Simulation summary

r2SCAN+rVV10 gives monoclinic K$_2$ErBiTe$_4$ (space group P2/m) an electron occupation of the 3p subshell per potassium atom of 6.0, a barycentre of the filled part of the K 3p band referenced to the valence band edge E$_v$ of -13.60 eV, an electron occupation of the 5d subshell per erbium atom of 1.8, an electron occupation of the 6s subshell per bismuth atom of 2.0, a barycentre of the filled part of the Bi 6s band referenced to the valence band edge E$_v$ of -10.18 eV and an electron occupation of the 6p subshell per bismuth atom of 2.5.
r2SCAN+U predicts that triclinic Ni$_3$OF$_5$ (space group P1) has a G-modulus of 43.1 GPa, an E-modulus of 116 GPa, a Poisson's ratio (μ) of 0.34, a calculated density of 4.81 g/cm³, a bulk modulus of 121 GPa and a universal anisotropy index A^U of 3.2.
r2SCAN+U predicts that rhombohedral CaNi$_2$(AsO$_4$)$_2$ (space group R$\bar{3}$) has a dE_g/dP of 29.1 meV/GPa, a computed slope of E$_g$ versus the natural logarithm of volume of -2.20 eV, a computed volume deformation potential of the minimum direct band gap of -2.20 eV, a d ln M/d ln V of 0.00 and a bulk modulus of 75.5 GPa.
r2SCAN meta-GGA gives tetragonal La$_2$YbS$_4$ (space group I$\bar{4}$2d) a r²SCAN energy gap without spin-orbit interaction of 0.41 eV.